DFT results

Compound & System & Theory & Calculated band gap [eV] \\
\hline
Ge4S6TeSe & freestanding sheet & DFT (PBEsol) & 0.00 \\